We ran GLLB-SC on ordered Cd₀.₅Zn₀.₅Te (space group R3m) (uniaxial strain ε = +2% along [112̄0]) and found that its hole mass (harmonic mean over directions) is 0.197 m_e.
When Cs₃Rb₂Br₂I₃ (space group I4/mmm) (under uniaxial strain of +2.4% in the [001] direction, other dimensions fixed) is calculated with DFT-PBEsol, the hole mass (harmonic mean over directions) is 1.087 m_e, the energy relative to the unstrained cell is 1.982 meV/atom and the uniaxial stress, positive in tension is 0.529 GPa.
We ran DFT-PBE on InGa₃B₂N₆ (space group P3m1) and found that its hole mass (harmonic mean over directions) is 0.745 m_e.
When BiPS₄ (space group Cmcm) is calculated with DFT (LDA), the hole mass (harmonic mean over directions) is 1.142 m_e.
When BN (space group Fmm2) (uniaxial strain ε = -2.4% along [100]) is calculated with LDA (VWN), the hole mass (harmonic mean over directions) is 0.884 m_e.
We ran DFT-PBEsol on Ga₂NbSbO₈ (space group Cm) (in the unit cell of Al₂NbSbO₈) (remark: doubtful) and found that its hole mass (harmonic mean over directions) is 6.074 m_e.
When CsInHf₂O₆ (space group P4/mmm) (pressure: 9 GPa) is calculated with DFT-PBEsol (remark: doubtful), the hole mass (harmonic mean over directions) is 2.128 m_e.
When MgCdZn₄O₆ (space group P3m1) (under uniaxial strain of +1.5% in the [11̄00] direction, other dimensions fixed) is calculated with DFT (LDA) (remark: doubtful: the gap is so narrow that the bands may be inverted), the hole mass (harmonic mean over directions) is 0.483 m_e.
When CdP2O6 (space group C2/m) is calculated with DFT-PBEsol (remark: doubtful), the hole mass (harmonic mean over directions) is 1.905 m_e.
When an atomically thin sheet of NbSI₂ is calculated with DFT-PBEsol (remark: doubtful), the hole mass (harmonic mean over directions) is 4.398 m_e.
We ran DFT-PBEsol on ZrPtS₄ (space group P2/m) (uniaxial strain ε = -1.5% along [010]) and found that its hole mass (harmonic mean over directions) is 0.524 m_e.
We ran DFT (r2SCAN) on GaAl3N4 (space group Cm) (+1% biaxial strain in the (001) plane) and found that its hole mass (harmonic mean over directions) is 0.692 m_e.
When ScCu₂GaO₄ (space group P3̄m1) ((0001)-plane biaxial strain: +3%) is calculated with DFT (r2SCAN), the hole mass (harmonic mean over directions) is 2.919 m_e, the energy relative to the unstrained cell is 16.18 meV/atom and the mean in-plane stress, positive in tension is 6.970 GPa.
When SiO₂ (space group Imma) is calculated with revPBE+D3(BJ) (remark: doubtful), the hole mass (harmonic mean over directions) is 1.941 m_e.
We ran AM05 on GePb₂O₆ (space group C2) (remark: doubtful) and found that its hole mass (harmonic mean over directions) is 2.220 m_e.
We ran DFT-PBEsol on clinoenstatite (MgSiO₃) (space group P2₁/c) (+1.6% (010) biaxial strain, out-of-plane dimension fixed) (remark: doubtful) and found that its hole mass (harmonic mean over directions) is 6.537 m_e.
We ran DFT (LDA) on ordered Mo₀.₅W₀.₅Te₂ (space group C2/m) (under uniaxial strain of +3.6% in the [010] direction, other dimensions fixed) and found that its hole mass (harmonic mean over directions) is 1.187 m_e.
When MgAl₂HfO₆ (space group R32) is calculated with DFT-PBEsol, the hole mass (harmonic mean over directions) is 0.793 m_e.
When Ba2TiSnO6 (space group P4/mmm) (at 16 GPa) is calculated with DFT-PBEsol (remark: doubtful), the hole mass (harmonic mean over directions) is 1.043 m_e.
We ran DFT-PBE on Ga₅AlN₆ (space group Cm) ((001)-plane biaxial strain: +2.4%) and found that its hole mass (harmonic mean over directions) is 0.424 m_e, its energy relative to the unstrained cell is 16.10 meV/atom and its mean in-plane stress, positive in tension is 8.905 GPa.
When ordered Ge₀.₅Si₀.₅O₂ (space group P6₃) (pressure: 12 GPa) is calculated with DFT (r2SCAN), the hole mass (harmonic mean over directions) is 1.820 m_e.
When Cd3ZnSe2Te2 (space group Cm) (-1% uniaxial strain along [001]) is calculated with GLLB-SC, the hole mass (harmonic mean over directions) is 0.214 m_e.
When ordered Hf₀.₅Ti₀.₅S₂ (space group P2₁/m) is calculated with DFT (r2SCAN) (remark: doubtful), the hole mass (harmonic mean over directions) is 0.653 m_e.
We ran LAK on HfSi₃C₄ (space group P3m1) (pressure: 10 GPa) and found that its hole mass (harmonic mean over directions) is 2.428 m_e.